Formula  System  Method  Remark  Result
a-SiO2 with an OH site density of 4.1 sites/nm²  reaction [C4H7O2]* + Mo(CO)6 → [C4H7O2]Mo(CO)5* + CO at a full inhibitor layer of butanoic acid (bound by nPrCOOH + OH* → C4H7O2* + H2O; 3.4 per nm²), lateral cell area: 1.45 nm²  HSE06-D3(BJ)//r2SCAN+rVV10  not checked against measurements; an unconfirmed saddle; one patch of a glass that a learned potential made; the slab has a lower form  ΔETS (vs. separated reactants) 0.46 eV; activation energy Ea referenced to the adsorbed state 1.04 eV
clean Mo(110) surface  reaction Mo(PhEt)2 → C16H19Mo* + H* (by C-H scission; Mo(PhEt)2 = bis(ethylbenzene)molybdenum) at a full inhibitor layer of trimethoxy(propyl)silane (bound by Si(nPr)(OMe)3 → SiC5H13O2* + CH2O* + ½ H2; 2.0 per nm²), lateral cell area: 1.54 nm²  optB88-vdW//r2SCAN+rVV10  not checked against measurements; an unconfirmed saddle  ΔETS (vs. separated reactants) 0.45 eV; activation energy Ea referenced to the adsorbed state 1.55 eV; inhibitor-induced shift in transition-state energy (inhibited minus uninhibited surface, each at its best site) 3.31 eV
a-Al2O3 with an OH site density of 7.2 sites/nm²  reaction O-H* + MoCp2H2 → O-MoH2(C5H5)* + CpH (MoCp2H2 = bis(cyclopentadienyl)dihydridomolybdenum) at a full inhibitor layer of bis(dimethylamino)dimethylsilane (bound by SiMe2(NMe2)2 + H* → SiC4H12N* + C2H7N; 1.8 per nm²), lateral cell area: 1.11 nm²  ωB97M-V//r2SCAN+rVV10  not checked against measurements; one patch of a glass that a learned potential made; the slab has a lower form  ΔETS (vs. separated reactants) 2.11 eV; activation energy Ea referenced to the adsorbed state 2.80 eV; inhibitor-induced shift in transition-state energy (inhibited minus uninhibited surface, each at its best site) 1.18 eV; reaction energy with the products still adsorbed, referenced to the separated reactants 1.24 eV; ΔE_rxn (separated reactants → separated products) 1.37 eV
amorphous Si3N4 surface with 4.3 NH2 nm⁻² and 4.3 NH nm⁻²  reaction RuCpEt(CO)2 → Ru(C5H5)Et(CO)* + CO (RuCpEt(CO)2 = dicarbonyl(cyclopentadienyl)(ethyl)ruthenium) at a full inhibitor layer of acetylacetone (enol) (bound by Hacac + NH2* → C5H7O2* + NH3; 3.4 per nm²), lateral cell area: 1.16 nm²  rev-vdW-DF2//r2SCAN+rVV10  not checked against measurements; a structure isn't fully relaxed; from a constrained structure, not a true saddle; its edge-sharing tetrahedra may be unusually reactive; one patch of a glass that a learned potential made; the slab has a lower form  ΔETS (vs. separated reactants) 7.13 eV; activation energy Ea referenced to the adsorbed state 7.72 eV; inhibitor-induced shift in transition-state energy (inhibited minus uninhibited surface, each at its best site) 5.68 eV
bare TiN(100)  reaction [C4H9S]* + MoO2Br2 → Br* + [C4H9S]MoO2Br at a full inhibitor layer of butanethiol (bound by BuSH → C4H9S* + ½ H2; 5.6 per nm²), 1.78 nm² cell  r2SCAN+rVV10  not checked against measurements; from a constrained structure, not a true saddle; the reference layer relaxed to a lower form; the top may be a constrained point on the way into the layer  ΔETS (vs. separated reactants) 1.49 eV
bare W(110)  reaction Mo(cht)(CO)3 → C10H7MoO3* + H* (by C-H scission; Mo(cht)(CO)3 = tricarbonyl(cycloheptatriene)molybdenum) at a full inhibitor layer of 3-hexyne (bound by hexyne → C6H9* + ½ H2; 3.4 per nm²), 1.48 nm² cell  optB88-vdW//r2SCAN+rVV10  not checked against measurements; the top may be a constrained point on the way into the layer  ΔETS (vs. separated reactants) 2.96 eV; inhibitor-induced shift in transition-state energy (inhibited minus uninhibited surface, each at its best site) 7.67 eV
a-HfO2 with an OH site density of 6.7 sites/nm²  reaction O-[C4H12NSi]* + Hf(NMe2)4 → O-Hf(NMe2)3* + [C4H12NSi]NMe2 (Hf(NMe2)4 = tetrakis(dimethylamido)hafnium) at a full inhibitor layer of bis(dimethylamino)dimethylsilane (bound by SiMe2(NMe2)2 + H* → SiC4H12N* + C2H7N; 1.7 per nm²), less one molecule per cell,, lateral cell area: 1.19 nm²  ωB97M-V//r2SCAN+rVV10  not checked against measurements; from a constrained structure, not a true saddle; one patch of a glass that a learned potential made  ΔETS (vs. separated reactants) -0.39 eV; activation energy Ea referenced to the adsorbed state 1.10 eV
clean Ru(0001) surface  reaction Ru(EtCp)2 → C14H17Ru* + H* (by C-H scission; Ru(EtCp)2 = bis(ethylcyclopentadienyl)ruthenium) at a full inhibitor layer of hexamethyldisilazane (bound by SiMe3(NHSiMe3) → Si2C6H18N* + ½ H2; 1.9 per nm²), less one molecule per cell,, lateral cell area: 1.57 nm²  optB88-vdW//r2SCAN+rVV10  not checked against measurements; a higher saddle may lie on the way; other bonds change too  ΔETS (vs. separated reactants) -0.91 eV; inhibitor-induced shift in transition-state energy (inhibited minus uninhibited surface, each at its best site) 0.76 eV
p-OSG (SiCOH) with 2 CH3 per 3 Si (cell composition Si27C18O45H54)  reaction Si-CH3 + NH3 → Si-NH2 + CH4 of one molecule with one Si-CH3 bond, lowest-lying among such bonds considered  r2SCAN on r2SCAN+rVV10 geometries  barely checked against measurements; the glass is a bond-switching model; probably about 0.2 eV too low, to judge by coupled cluster on molecules  transition-state energy relative to the gas-phase molecule and pristine glass 2.12 eV
hydroxylated m-ZrO2(-111) with 4.5 bridging OH/nm²  reaction O-[C4H12NSi]* + Hf(NMe2)4 → O-Hf(NMe2)3* + [C4H12NSi]NMe2* (Hf(NMe2)4 = tetrakis(dimethylamido)hafnium) at a full inhibitor layer of bis(dimethylamino)dimethylsilane (bound by SiMe2(NMe2)2 + H* → SiC4H12N* + C2H7N; 2.3 per nm²), lateral cell area: 1.33 nm²  optB88-vdW//r2SCAN+rVV10  not checked against measurements; from a constrained structure, not a true saddle; the reference layer relaxed to a lower form  ΔETS (vs. separated reactants) 3.20 eV; activation energy Ea referenced to the adsorbed state 3.97 eV